With DFT-r2SCAN, we obtain for HfB₂ in P6/mmm, #191 (AlB2-type structure, in tension along [10-10], other stresses relaxed) an interatomic distance for the most elongated B–B neighbor pair under 0% tensile strain of 1.811 angstrom, an interatomic distance for the most elongated B–B neighbor pair under 1% tensile strain of 1.830 angstrom, an interatomic distance for the most elongated B–B neighbor pair under 2.5% tensile strain of 1.863 angstrom, an interatomic distance for the most elongated B–B neighbor pair under 5% tensile strain of 1.924 angstrom, an interatomic distance for the most elongated B–B neighbor pair under 7.5% tensile strain of 2.006 angstrom and an interatomic distance for the most elongated B–B neighbor pair under 10% tensile strain of 2.111 angstrom.